DFT results

* HfZrTaSe₆ (#8): r2SCAN+D3(BJ) N(E) within ~0.2 eV of E_F 0.321 states/eV per atom, modulus of rigidity (Hill average) 26.55 GPa, Hill-averaged Young's modulus 64.39 GPa, Hill-averaged Poisson ratio 0.213
* Rb₂CuVCl₆ (#164): MACE-MPA-0 (machine-learned potential) volume per atom 26.6 Å^3/atom
* Mo₂FeTe₄ (#2): HSE06 hybrid DFT theoretical E_g 0.59 eV
* F (elemental fluorine) (#166), at 2 GPa: r2SCAN+D3(BJ) (remark: doubtful: two programs disagree under rVV10) reciprocal of the direction-averaged inverse hole effective mass 3.342 m0